When C_O + H near the interface of amorphous HfO2 on amorphous InGa3Zn2O8 (0.1 Å from interface 1 on the amorphous HfO2 side) is calculated with HISS (remark: one site in one model; a metastable level in HSE06; the glass itself may hold the carrier; the same calculation in HSE06 missed its lab check), the Et − Ev (0/-1), a-InGa3Zn2O8 is 3.79 eV. We ran r²SCAN ΔSCF on r²SCAN+rVV10 geometries on a C atom (bonded to 3 H and C; one of 4 alike) of intact adsorbed Si(OEt)4 on bare C54-phase TiSi2(001) (surface coverage 0.64 nm⁻²) (remark: not checked against measurements; the thin slab distorts; the surface is metastable, as it has a lower form) and found that its core-level C 1s binding-energy shift (relative to C bonded to 3 H and C in gaseous Si(OEt)4, after adding the adsorbate-free surface's work function) is -1.46 eV, its initial-state part of the C 1s shift (relative to C bonded to 3 H and C in gaseous Si(OEt)4, after adding the adsorbate-free surface's work function) is 0.30 eV and its final-state (screening) part of the C 1s shift (relative to C bonded to 3 H and C in gaseous Si(OEt)4, after adding the adsorbate-free surface's work function) is -1.76 eV. When an O atom (bonded to 2 In and 2 Ga at 1.83 to 2.50 Å) in amorphous In-Ga-Zn oxide (In:Ga:Zn = 1:2:1) (defect-free, quenched sample 7) is calculated with r²SCAN with semicore states (remark: such values missed their lab check; a learned potential made the glass), the NQCC C_Q for ¹⁷O is -3.34 MHz. We ran r²SCAN+rVV10 on the etch step HCl(g) → Cl (on 1 Zr) + H (on 1 O), with the surface's Zr-F, Zr-F and Zr-F formed, and F-Zr, Zr-F and Zr-F parted (HCl splitting its H-Cl bond, starting over Zr and O) on fluorinated monoclinic ZrO2(-111) (F: 18.0 nm⁻²) (A_cell = 1.33 nm²) (remark: the surface is metastable, as it has a lower form) and found that its energy of the highest occupied state of the initial slab, referenced to vacuum is -9.63 eV, its energy of the lowest unoccupied state of the initial slab, referenced to vacuum is -4.92 eV and its out-of-plane dipole change per cell with the reaction products still adsorbed (relative to the surface before reaction, positive outwards) is -0.22 e Å. We ran r²SCAN on HSE06 geometries on S on C's site next to interstitial F in 4H-SiC in P63mc (4H polytype, charge 0, spin 1/2, on the hexagonal site of C, about Cs symmetry, nucleus: Si with 3 C at 1.84 to 1.85 Å and 1 S at 2.16 Å, with the most spin) (remark: probably depends on the cell's size; the isotropic part lacks core polarization) and found that its isotropic hyperfine interaction with the ²⁹Si nucleus is -49.5 MHz and its b(²⁹Si) (A∥ = a + 2b) is -22.0 MHz. When acac adsorbed on Al-terminated RuAl(100) precovered with 7.4 Al per nm² (1.61 nm² cell, acac: acetylacetonate) is calculated with RPBE//rev-vdW-DF2 (remark: the same calculation in rev-vdW-DF2 missed its lab check on clean surfaces), the formation energy relative to CH4(g), H2O(g) and H2(g) is 4.73 eV. When gaseous Pd(OH)(hfac) (name: (hexafluoroacetylacetonato)(hydroxo)palladium) is calculated with binary-encounter-Bethe (BEB) theory on G0W0 levels//ωB97X-D3(BJ) (remark: not checked against measurements), the rate coefficient for ionization by electron impact (Maxwell–Boltzmann distribution, k_BT_e = 2 eV) is 3.3e-16 m³/s, the rate coefficient for ionization by electron impact (Maxwell–Boltzmann distribution, k_BT_e = 3 eV) is 3e-15 m³/s, the rate coefficient for ionization by electron impact (Maxwell–Boltzmann distribution, k_BT_e = 5 eV) is 2.2e-14 m³/s and the rate coefficient for ionization by electron impact (Maxwell–Boltzmann distribution, k_BT_e = 10 eV) is 1.3e-13 m³/s. When the Si-Be pair (Si_B–Be_B) in h-boron nitride in P6_3/mmc (at the measured lattice, charge -1, spin 1/2, about C1 symmetry, nucleus: N with 3 B at 1.44 to 1.45 Å, 3.17 Å from the atom with the most spin) is calculated with DD-PBE0 on HSE06 geometries (remark: this charge is never the stable one), the isotropic hyperfine parameter A_iso of ¹⁴N is 13.1 MHz, the ¹⁴N anisotropic hyperfine constant b (A∥ = a + 2b) is 2.61 MHz, the CQ(¹⁴N) is -0.22 MHz and the net spin within the atom's Voronoi cell is 0.065 electrons. When an O atom (bonded to 1 Ga and 2 Zn; 3.21 Å from the defect) at interstitial H (charge -1; as a hydroxyl; nearest metals Zn at 2.3 Å, Ga at 2.4 Å, Ga at 2.5 Å, Ga at 2.7 Å and Ga at 2.8 Å) in amorphous Ga-Zn oxide (Ga:Zn = 2:1) is calculated with r2SCAN meta-GGA (remark: not checked against measurements; a learned potential made the glass; metals trap two of the electrons; includes a lasting rearrangement of the glass; without the cell's charged background, about 0.2 eV higher per unit of positive charge; with the core hole its sign may differ), the initial-state ΔBE(O 1s) vs. the O mean in the defect-free film is -0.12 eV and the defect-induced initial-state shift in the O 1s binding energy of the same atom is 0.14 eV. When the band of the symmetric Ru-N stretch of NH bonded to three Ru (one mode per cell) at the reacting site after the step NH2* → NH* + H* (earlier: NH2 is adsorbed alone) on bare Ru(0001) (1.0 nm² cell) is calculated with DFT (PBEsol) (remark: not checked against measurements; the product may have lower forms), the integrated IR absorption intensity per cell, polarised along the surface normal is 0.3 km/mol. When the reaction Si-O + HCl → Si-Cl + H-O of one molecule with one Si-O bond in non-crystalline SiOₓ of composition x = 1.75 (Si40O70 cell) (single representative bond, d(Si–O) = 1.62 Å, ∠Si–O–Si = 156°, attacked Si bonded to 3 O + 1 Si, leaving O to 2 Si) is calculated with PBE0-D3(BJ) on r²SCAN+rVV10 geometries (remark: the glass is a bond-switching model), the calculated E_LUMO − E_HOMO at Γ for the starting cell without the molecule is 6.54 eV, the calculated zone-centre energy gap of the cell before the neighbouring molecule reacts is 6.63 eV, the calculated E_LUMO − E_HOMO at Γ for the TS cell is 6.23 eV and the calculated product-state energy gap of the cell at the Gamma point is 6.49 eV. When SiH2Cl2* → SiH2Cl* + Cl* on Ni/Si-terminated NiSi(111) with 1.9 (Cp) per nm² already adsorbed (slab cell with a surface area of 1.54 nm²) is calculated with RPBE//rev-vdW-DF2 (remark: getting through the layer probably has a higher barrier; only an estimate, as no saddle converged), the reverse reaction barrier with respect to separately adsorbed products is 1.60 eV and the apparent activation energy relative to the gas-phase reactant is 0.43 eV. When Al(MeCp)(CH3)2 adsorbed on Al-terminated D023-ZrAl3(110) is calculated with RPBE//rev-vdW-DF2 (remark: the same calculation in rev-vdW-DF2 missed its lab check; some starts fell apart, so it may be short-lived), the binding energy to the surface (negative if bound) is -0.15 eV and the ΔEf (vs. Al(s), CH4(g), H2(g)) is 8.44 eV. When a Se atom occupying an O lattice site (Se_O) in monoclinic gallium oxide (charge state +2, at the O site coordinated by 3 Ga at 1.84–1.94 Å) is calculated with r2SCAN meta-GGA (remark: such values missed their lab check), the initial-state ΔBE(O 1s) vs. defect-free crystal (single atom at r = 1.9 Å from defect center) is 2.55 eV, the initial-state ΔBE(O 1s) vs. defect-free crystal (single atom at r = 2.8 Å from defect center) is 0.56 eV, the initial-state O 1s core-level binding-energy shift relative to the perfect crystal (single atom 2.9 Å from the defect center, lower value of the 2 inequivalent sites at that distance) is 0.69 eV, the O 1s BE shift vs. defect-free bulk in the initial-state approximation (single atom 2.9 Å from the defect centre, higher-valued of 2 environments at this distance) is 0.81 eV, the initial-state O 1s core-level binding-energy shift relative to the perfect crystal (single atom 3.0 Å from the defect center, lower value of the 2 inequivalent sites at that distance) is 0.53 eV and the O 1s BE shift vs. defect-free bulk in the initial-state approximation (single atom 3.0 Å from the defect centre, higher-valued of 2 environments at this distance) is 0.67 eV. When the recoil ejection of SiH from the surface of silicon (100) (clean p(2×2) asymmetric-dimer starting surface, HBr uptake 0.8 nm⁻²) (center-of-mass impulse on SiH along the outward normal, with its Si atom 2.02 Å below the highest atom and 3 Si-Si bonds to the substrate, cell area 1.18 nm², T = 0 K) is calculated with r²SCAN molecular dynamics (remark: this method missed its lab check on differences between elements' cohesive energies), the recoil ejection threshold is 7.96 eV and the ratio of threshold recoil energy to frozen-atom removal energy is 1.19. When gaseous dmap (name: 1-dimethylamino-2-propoxyl radical) is calculated with binary-encounter-Bethe (BEB) theory on G0W0 levels//ωB97X-D3(BJ) (remark: not checked against measurements), the electron-impact TICS at 70 eV is 18.5 Å², the electron-impact TICS at 100 eV is 18.1 Å², the electron-impact TICS at 200 eV is 14.6 Å², the electron-impact TICS at 500 eV is 8.62 Å² and the electron-impact TICS at 1000 eV is 5.24 Å².